First-principles data

compound  symmetry  theory  V/N [Å³ per atom]
CaSrAs2  P-62m, no. 189  r²SCAN+rVV10  28.3
AgBa2LiH6  P4/mmm, no. 123  HSE06  13.4
MoLiSbO6  Pbcn, no. 60  r2SCAN  11.2
AgPbOBr  P4/nmm  r²SCAN+rVV10  26.4